We ran r2SCAN + T-matrix and Boltzmann transport on Ta(C) in 4H-carborundum (4H polytype, C k site, charge state +1, Ta relaxed off-site, free-carrier scattering neglected, directionally averaged) (remark: this method missed its lab check on dopants that give free carriers; the defect's scattering is probably a little low) and found that its phonon thermal conductivity at room temperature and a defect density of 1 × 10¹⁷ cm⁻³ is 421 W/m·K, its lattice thermal conductivity at room temperature for a defect concentration of 1 × 10¹⁸ cm⁻³ is 378 W/m·K, its 300 K lattice thermal conductivity at a defect density of 1E19 cm-3 is 257 W/m·K and its lattice thermal conductivity at room temperature for a defect concentration of 1 × 10²⁰ cm⁻³ is 101 W/m·K.
We ran HSE06 (partly with r2SCAN force constants) + T-matrix and Boltzmann transport on Ag(Al) in aluminium nitride (AlN) (q = -2, defect density 1×10²⁰ cm⁻³, without phonon-carrier scattering, orientational average) (remark: the same calculation in r2SCAN missed its lab check on dopants that give free carriers; the defect's scattering is probably a little low; from a small supercell, whose images affect the defect strongly) and found that its lattice thermal conductivity at room temperature with defect scattering from force-constant changes only is 161 W/m·K.